Calculated properties

At the GGA-PBEsol level, Ta substituting for Nb (4-fold site) in Nb3Ga2 in P4/mbm (1 in 18) shows a near-Fermi-level density of states (DOS, window half-width ≈ 0.4 eV) of 0.415 states/eV per atom.
Measurements on MnAu2 (I4/mmm) find an ordered moment of 3 μB (CaC2 type, for Mn). According to GGA-PBE, MnAu2 in I4/mmm has a near-Fermi-level density of states (DOS, window half-width ≈ 0.4 eV) of 0.357 states/eV per atom, a spin polarization near E<sub>F</sub> of -5.53 % and a largest atomic spin magnetic moment of 3.887 μB.
According to r²SCAN, Pb₈SSe₆Te in P2/m has a cell volume per atom of 29.8 Å³ per atom.
According to optB88-vdW, a neutral Ti-on-Ba antisite (site 2 of 2) in monoclinic Ba<sub>2</sub>SrTi<sub>3</sub>O<sub>9</sub> in Pm (pure-element reservoirs, 30-atom supercell) (remark: doubtful: it includes the strain energy of another functional's geometry) has an energy of formation of 3.47 eV.